Simulation summary

| crystal | system | theory | remark | result |
|---|---|---|---|---|
| a bilayer of GaSe-type Ga2SSe (Se-Ga-Ga-S from the bottom) on PtSe2 midway between AbC AbbA and AbC BccB stacking | sites lettered from the bottom, anions in capitals, strained to a common lattice | optB86b-vdW | not checked against measurements; sensitive to the choice of valence shells | energy relative to AbC AbbA stacking 17.25 meV per unit cell; interlayer spacing between the facing atomic planes 3.231 Å |
| bilayer of GaSe-type Ga2SeTe (Se-Ga-Ga-Te from the bottom) on SnSe2 midway between AbC AbbA and AbC BccB stacking | atomic planes listed from the bottom, A/B/C for anions, layers strained to share one in-plane unit cell | DFT-LDA | not checked against measurements; rough, as the gap is nearly or fully closed | energy relative to AbC AbbA stacking 28.64 meV per unit cell; interlayer spacing between the facing atomic planes 3.059 Å; electrostatic potential step (vacuum above minus below) 549.6 mV |
| bilayer of GaSe-type GaInSe2 (Se-In-Ga-Se from the bottom) on SnSe2 in AbC CaaC stacking | atomic planes listed from the bottom, A/B/C for anions, layers strained to share one in-plane unit cell | rev-vdW-DF2 | not checked against measurements; sensitive to the choice of valence shells | energy relative to AbC AbbA stacking 87.33 meV per unit cell; interlayer spacing between the facing atomic planes 3.758 Å |
| a bilayer of GaSe-type GaInS2 (S-Ga-In-S from the bottom) on SnSe2 with its upper layer shifted 7/12 of the cell's long diagonal from AbC CaaC stacking | sites lettered from the bottom, anions in capitals, strained to a common lattice, AbC AbbA is at 1/3 | r2SCAN+rVV10 | not checked against measurements | energy relative to AbC AbbA stacking 10.15 meV per unit cell; interlayer spacing between the facing atomic planes 3.235 Å; electrostatic potential step (vacuum above minus below) -317.0 mV |